According to GFN1-xTB (tight binding), zinc-blende SiSn has a Hill shear modulus of 23.60 GPa, a Young's modulus E in the Hill approximation of 63.04 GPa, an elastic stiffness c11 of 85.35 GPa, an elastic stiffness c12 of 53.26 GPa, an elastic stiffness c44 of 30.56 GPa and a Poisson's ratio from the Hill-averaged bulk and shear moduli of 0.336. According to RPA@r2SCAN, rhombohedral MoWB4 (R3m) (1/1 superlattice) has a ΔHf of -0.38 eV per atom.